Q: What does HSE06 on r2SCAN geometries (VASP) give for Bi solute atom at an P lattice site, coherent TB on (111), in GaP (#216) (rotation-type twin, total supercell charge 0) (remark: not checked against measurements)?
A: The segregation energy at the site closest to the fault plane (negative = bound) is -0.039 eV.

Q: What does PBEsol on r2SCAN geometries give for substitutional Y on the Ga site at the (111) intrinsic stacking fault in GaSb (#216) (q = 0) (remark: not checked against measurements)?
A: The segregation energy at the site closest to the fault plane (negative = bound) is -0.186 eV.